{"formula": "GeSiHI", "sg": "P3m1", "xc": "DFT-r2SCAN", "net magnetic moment [μB/atom]": 0.00}
{"formula": "CdIn4I2Br4", "sg": "No. 128", "xc": "r²SCAN+rVV10", "net magnetic moment [μB/atom]": 0.00}
{"formula": "KIn4", "sg": "No. 139", "xc": "DFT-r2SCAN", "formation energy [eV/atom]": -0.25}
{"formula": "CaCu4Zn2", "sg": "I4/mmm", "xc": "DFT-r2SCAN", "net magnetic moment [μB/atom]": 0.00}
{"formula": "Mg2Pd5CdBi2", "sg": "R3m", "xc": "a learned potential, which relaxed it where DFT didn't", "volume, as a learned potential alone relaxes it [Å³ per atom]": 17.41, "formation energy, as a learned potential alone relaxes it [eV per atom]": -0.487, "energy above rivals, as a learned potential alone relaxes it [meV per atom]": 43}
{"formula": "RbScF4", "sg": "P4/mmm", "xc": "DFT-r2SCAN", "density [g/cm³]": 3.18, "energy above competing phases [meV/atom]": 40, "cohesive energy [eV/atom]": 5.23}
{"formula": "GaN5S5Cl4", "sg": "No. 1", "xc": "r²SCAN+D4", "computed band gap [eV]": 2.12}
{"formula": "Cs2GeI4", "sg": "No. 63", "xc": "DFT-PBE", "computed least direct gap [eV]": 1.45}
{"formula": "Tl2SrO2", "sg": "R-3m", "xc": "DFT-r2SCAN", "density [g/cm³]": 8.25}
{"formula": "cubic pyrochlore Sc2Ge2O7", "xc": "DFT-r2SCAN", "remark": "without LO-TO splitting", "highest zone-center phonon frequency [cm-1]": 841}
{"formula": "stannite Cu2HgGeTe4", "sg": "No. 121", "xc": "r²SCAN+rVV10", "volume [Å³/atom]": 28.2}
{"formula": "TlNbO3", "sg": "No. 160", "xc": "r²SCAN+rVV10", "net magnetic moment [μB/atom]": 0.00}
{"formula": "LuYAg2S4", "sg": "Imm2", "xc": "DD-r²SCANH with spin-orbit coupling", "excess of the least direct gap over the band gap by DD-r2SCANH [eV]": 1.41}
{"formula": "Li2BeSi", "sg": "No. 194", "xc": "phonons alone in PBEsol, at 300 K", "mean free path of electrons at 300 K [nm]": 23.0}
{"formula": "InBr3", "sg": "No. 12", "case": "gap: G0W0, wavelength: 230, thickness: 500", "xc": "derived from G0W0 from r²SCAN", "computed band gap by G0W0 [eV]": 4.61}
{"formula": "LiZr3O5N", "sg": "No. 156", "xc": "HSE06, of the electrons alone, at long wavelengths", "birefringence": 0.251, "refractive index": 2.230}